{"formula": "SnGe3Si2N8", "sg": "Pm", "xc": "HSE06@PBE", "calculated lowest direct band-gap energy E_dir [eV]": 3.476}
{"formula": "K2TaNbO6", "sg": "P4/mmm", "case": "[001], [100] shear strain component = +5.4%", "xc": "DFT (PBE)", "calculated band gap E_g [eV]": 1.46, "experiment": "unstrained KTa0.5Nb0.5O3 (alloy): band gap 3.6 eV"}
{"formula": "Pt2Al3", "sg": "P-3m1", "xc": "PW91", "calculated band gap E_g [eV]": 0.00}
{"formula": "Sc6GaAlN8", "sg": "P3m1", "xc": "MACE-MPA-0 (machine-learned potential)", "remark": "doubtful", "Hill shear modulus [GPa]": 71.90, "Hill-averaged Young's modulus [GPa]": 187.1, "c11 [GPa]": 218.2, "c12 [GPa]": 141.9, "c13 [GPa]": 98.25, "c33 [GPa]": 299.1}
{"formula": "In3ScO6", "sg": "R3", "case": "on the lattice of In3GaO6", "xc": "mBJ", "calculated band gap E_g [eV]": 4.07}
{"formula": "zinc-blende InP", "xc": "DFT (PBEsol)", "remark": "doubtful", "relative permittivity ε_r (electronic contribution, averaged over directions)": 12.13, "static refractive index n(0) averaged over directions": 3.482, "experiment": "electronic permittivity 9.6 (table mostly at 300 K), refractive index 3.45 (at 918 nm)"}
{"formula": "Pt2Si", "sg": "P-62m", "case": "biaxial ε_∥ = -2.4%, (0001) plane", "xc": "DFT (PBEsol)", "strain along the (0001) plane normal [%]": 3.855}
{"formula": "BaCd2P2", "sg": "P-3m1", "case": "-2.4% equibiaxial strain in (0001), other strain components zero", "xc": "CHGNet 0.3.0 (machine-learned potential)", "strain energy E_s [meV/atom]": 8.920, "average in-plane stress (tensile positive) [GPa]": -2.590}
{"formula": "L12 MnNi3", "xc": "DFT-LDA", "magnetization M [μB per atom]": 1.09, "experiment": "saturation moment per atom 1.02 μB (Cu3Au type (L1_2))"}
{"formula": "Mg5Zn2O7", "sg": "C2/m", "case": "+3% biaxial strain in the (100) plane", "xc": "TPSS", "electron band mass [m₀]": 0.27}
{"formula": "MoPtNiAl3", "sg": "Amm2", "xc": "r2SCAN meta-GGA", "longest Mo bond length in the first coordination shell [Å]": 2.955}
{"formula": "LiCaMg2", "sg": "P4/mmm", "xc": "SCAN", "volume per atom [Å3/atom]": 25.7}
{"formula": "In3Al5Sb8", "sg": "Cm", "case": "biaxial ε_∥ = +1%, (010) plane", "xc": "CHGNet 0.3.0 (machine-learned potential)", "volume per atom [Å3/atom]": 32.4}
{"formula": "GaBP2", "sg": "R3m", "case": "biaxial ε_∥ = -1%, (0001) plane", "xc": "PET-OMAD-S (machine-learned potential)", "volume per atom [Å3/atom]": 15.3}
{"formula": "Ag2Cd", "sg": "Immm", "xc": "DFT (PBE)", "electronic density of states near the Fermi level (within about 0.2 eV) [states/eV per atom]": 0.300}
{"formula": "GeSiO4", "sg": "I-4m2", "xc": "DFT (PBEsol)", "remark": "doubtful", "calculated band gap E_g [eV]": 3.29}
{"formula": "HfZrSn2S4Se4", "sg": "P3m1", "xc": "rev-vdW-DF2", "enthalpy of formation [eV atom⁻¹]": -1.01}
{"formula": "RhIrO4", "sg": "Cmmm", "xc": "DFT (PBEsol)", "enthalpy of formation [eV atom⁻¹]": -0.91}
{"formula": "alpha-Fe2O3", "sg": "R-3c", "case": "biaxial ε_∥ = +3%, (0001) plane", "xc": "DFT (PBE)", "strain energy E_s [meV/atom]": 16.08, "average in-plane stress (tensile positive) [GPa]": 8.604}
{"formula": "Pd2Ge", "sg": "P63/mmc", "xc": "DFT (PBE)", "calculated band gap E_g [eV]": 0.00}
{"formula": "CoNi2Si6", "sg": "Immm", "case": "at 10 GPa", "xc": "DFT (PBEsol)", "volume per atom [Å3/atom]": 12.1}
{"formula": "Mo2SSe2Te", "sg": "P3m1", "case": "P3m1 configuration, 4% heteroatomic pairs", "xc": "PBE+D3(BJ)", "enthalpy of formation [eV atom⁻¹]": -0.64}
{"formula": "Co2NiIn", "sg": "I4/mmm", "case": "+1.2% biaxial strain in the (001) plane", "xc": "r2SCAN meta-GGA", "electronic density of states near the Fermi level (within about 0.2 eV) [states/eV per atom]": 0.758, "average band velocity magnitude at E_F [10⁵ m/s]": 3.559, "spin polarization near the Fermi level [%]": -56.77, "highest spin magnetic moment among all atomic sites [μB]": 1.844}
{"formula": "Sn4SeTe3", "sg": "P4/mmm", "case": "-4.5% equibiaxial strain in (001), other strain components zero", "xc": "DFT (PBEsol)", "nearest-neighbor distance averaged over all atoms [Å]": 2.964, "shortest center-to-vertex distance in the Te coordination polyhedron [Å]": 2.962, "longest Te bond length in the first coordination shell [Å]": 3.238}